Compound, Symmetry, Case, Theory, Remark, Result
CoNi3Cu4, "P4mm, #99", "neutral antisite nickel on the cobalt sublattice, vs. pure elements, 32 atoms/cell", MACE-MPA-0 (machine-learned potential), -, defect formation enthalpy ΔH_f -0.2 eV
Y3PbC, Pm-3m, "Ge substituting for Pb, 1 in 8", LDA, -, mean density of states in a window of roughly ±0.4 eV centred on E_F 0.431 states/eV per atom
Au3Ag5In4, "P3m1, #156", "neutral antisite indium on the silver sublattice (next to 12 Ag), vs. pure elements, 48 atoms/cell", HSE06, doubtful: it includes the strain energy of another functional's geometry, defect formation enthalpy ΔH_f -0.4 eV
Mn2Rh6B(111) surface, "Fm-3m, #225", thickness t = 17.9 Å, HSE06, doubtful: it includes the strain energy of another functional's geometry, surface energy γ 1.9 J/m^2